Calculated properties

hexagonal GaN, Si–vacancy complex (Si_Ga–V_Ga), charge +1, spin 3/2, about C1 symmetry, nucleus: Ga with 4 N at 1.93 to 1.94 Å, 1.94 Å from the atom with the most spin by PBEsol on HSE06 geometries (remark: a state with opposed spins is lower; the ground state is unsure) -> quadrupole coupling eQVzz/h of ⁶⁹Ga 7.91 MHz, net spin on the atom (in its Voronoi cell) 0.001 electrons